suredaite (PbSnS3) by r2SCAN+rVV10 → root-mean-square displacement of lead atoms along a at 298 K 0.126 angstrom, b-axis RMS displacement of Pb at 298 K 0.109 angstrom, √⟨u_c²⟩ of Pb at 298 K 0.144 angstrom, root-mean-square displacement of tin atoms along a at 298 K 0.104 angstrom, b-axis RMS displacement of Sn at 298 K 0.086 angstrom, √⟨u_c²⟩ of Sn at 298 K 0.103 angstrom
magnesium cadmium oxide MgCdO2 (R-3m, rhombohedral) by r2SCAN → CBM shift per unit temperature at room temperature excluding lattice expansion -0.24 meV/K, ZPR_c at fixed lattice constants -123 meV, CB edge energy shift ΔEc at room temperature excluding lattice expansion -158 meV